* Mg₂Au₄Sn (C2/m), neutral antisite magnesium on the tin sublattice (Mg(Sn)), periodic cell with 42 atoms: GGA-PBEsol average DOS within approximately ±0.4 eV of the Fermi level 0.304 states/eV per atom
* Li₂AgTlCl₆ (R3): HSE06 hybrid DFT calculated max. energy gap near EF 2.879 eV, calculated E_LUMO − E_HOMO 2.582 eV
* Ba₂Ga₃Ge (P6/mmm): GGA-PBEsol aggregate shear-wave velocity VS 2.482 km s⁻¹, θD from elastic constants 270.8 K
* HfZrPd4In2 (P-6m2), neutral Zr vacancy, 32-atom cell, from the pure elements: r2SCAN meta-GGA ΔEf 3.15 eV